DFT results

GaCuRhMg3Y3 (space group P-6) was studied in r2SCAN, where its absorption of a small sphere in water (400 to 700 nm) equals 20 μm²/μm³ and its absorption of a small sphere in water (700 to 1350 nm) equals 5.3 μm²/μm³.
Within r2SCAN, Sc3NiPd2Ga3 (space group P-62m) is found to have an absorption of a small sphere in water (400 to 700 nm) of 15 μm²/μm³ and an absorption of a small sphere in water (700 to 1350 nm) of 5.0 μm²/μm³.
Zr2InB2 (space group Cmmm) was studied in r2SCAN, where its absorption of a small sphere in water (400 to 700 nm) equals 12 μm²/μm³ and its absorption of a small sphere in water (700 to 1350 nm) equals 4.9 μm²/μm³.
Within r2SCAN, Rh2MgAs (space group P4/mmm) is found to have an absorption of a small sphere in water (400 to 700 nm) of 14 μm²/μm³ and an absorption of a small sphere in water (700 to 1350 nm) of 5.8 μm²/μm³.